Ti₇C₂N₅(100) surface (C2/m), 9.4 Å slab by PBEsol → ⟨dNN⟩ 2.016 Å, separation of the film's two opposite outermost atomic planes 8.743 Å, shortest nearest-neighbor distance 1.899 Å
Al₂Ga₂P₃Cl₃(100) surface (C2), 15.4 Å slab by PBEsol → ⟨dNN⟩ 2.349 Å, separation of the film's two opposite outermost atomic planes 14.06 Å, shortest nearest-neighbor distance 2.275 Å
NiRuSi₄(100) surface (C2/m), 6.3 Å slab by PBE → ⟨dNN⟩ 2.351 Å, separation of the film's two opposite outermost atomic planes 4.532 Å, shortest nearest-neighbor distance 2.319 Å
ZnSiP₂(112̄0) surface (P3m1), 7.6 Å slab by PBE → ⟨dNN⟩ 2.235 Å, separation of the film's two opposite outermost atomic planes 6.581 Å, shortest nearest-neighbor distance 2.133 Å
SnCd₂O₄, (010) surface slab, thickness ~10 Å, Zn replacing the outermost Cd atoms by PBEsol → ⟨dNN⟩ 2.039 Å, geometric thickness (center to center of the outermost atoms) 8.109 Å, nearest-neighbour separation between a substitutional atom and the host film 1.910 Å
fluorite-type CuAl₂(110) surface (Fm3̄m), 4.0 Å slab by PBEsol → ⟨dNN⟩ 2.457 Å, separation of the film's two opposite outermost atomic planes 2.084 Å, shortest nearest-neighbor distance 2.457 Å
Ga₃AsSb₂(112̄0) surface (P3m1), 4.3 Å slab by PBE → ⟨dNN⟩ 2.545 Å, separation of the film's two opposite outermost atomic planes 2.912 Å, shortest nearest-neighbor distance 2.440 Å
AlCoRu(001) surface (Cmcm), 8.5 Å slab by PBEsol → ⟨dNN⟩ 2.418 Å, separation of the film's two opposite outermost atomic planes 6.834 Å, shortest nearest-neighbor distance 2.319 Å